First-principles data

formula, symmetry, case, measured, method, remark, static dielectric constant
BeZn3Se2Te2, Pmm2, at 4.5 GPa, -, PBEsol, -, 9.9
NaLaRuH6, F-43m, -, -, r²SCAN, -, 11.9
Na₃TeF, No. 221, pressure: 2 GPa, -, PBEsol, -, 9.1
Na4SiCN4, C2/m, -, -, PBEsol, doubtful, 9.8
K₃F₂Cl, No. 71, -, -, PBEsol, -, 6.7
BaCaS2, P63/mmc, -, -, r²SCAN, -, 11.3
LiLuSiCO₆, No. 146, -, -, PBEsol, -, 11.0
Al₂Se₅, No. 87, -0.5% (001) biaxial strain, -, r2SCAN+D3(BJ)-ATM, -, 21.2
alpha-V₂O₅, -, "[010], [100] shear strain component = +2.25%", unstrained V2O5 (Pmmn): static permittivity 14, r2SCAN+D3(BJ)-ATM, -, 17.3
Ba₂InAlO₅, No. 74, -, -, PBEsol, -, 16.7
CsRbCaThSe₄, No. 10, -, -, PBEsol, -, 11.3
2H-SiC, P63mc, +6.75% shear strain between [11-20] and [1-100], "unstrained SiC (4H, P63mc): static permittivity 10", r²SCAN, -, 10.1
Rb3SeO4H, P-43m, -, -, r²SCAN, -, 5.7
Cs₃BrCl₂, No. 63, -, -, PBEsol, -, 6.2
GaGe₃C₃N, No. 6, in the unit cell of GaSi₃C₃N, -, PBEsol, -, 10.1
RbMgTlF₄, No. 107, "(001) in-plane biaxial strain of +2.4%, no out-of-plane cell relaxation", -, r2SCAN+D4, -, 17.0
Ba₃SiSe₃SO, No. 8, -, -, r²SCAN, -, 12.9
TiSiO₄, No. 13, -, "Ti0.5Si0.5O2 (alloy): static permittivity 23 (sol-gel film calcined at 600 C, 0.5 kHz to 13 MHz, approximate)", PBEsol, -, 33.4
CsNO3, Pmmn, -, "CsNO3 (P31): static permittivity 8.3 (along c, 298 K, at 0.5 MHz)", r2SCAN+D3(BJ), -, 5.4
RbK2TlBr4, P2/m, -, -, r²SCAN, -, 7.6
HgO, P3221, -, "HgO (Pnma): static permittivity 9.4 (298 K, yellow form, at 100 kHz)", PBEsol, -, 10.9
ilmenite NaNbO₃, -, -1% (0001) biaxial strain, unstrained NaNbO3 (Pbcm): static permittivity 600 (single crystal), PBEsol, -, 14.2
ThNF, No. 166, -, -, PBEsol, -, 19.0
KSrRhH₆, No. 216, +2% (110) biaxial strain, -, PBEsol, -, 8.9